{"formula": "SrSn3Ti4O12", "sg": "Amm2, #38", "case": "pressurized to 16 GPa", "xc": "B1WC", "calculated band gap [eV]": 1.8}
{"formula": "Ag3BiSe4", "sg": "Pc, #7", "xc": "GGA-PBEsol", "electronic density of states near the Fermi level (within about 0.4 eV) [states/eV per atom]": 0.577, "energy relative to the I-42m ordering [meV per atom]": 23.31}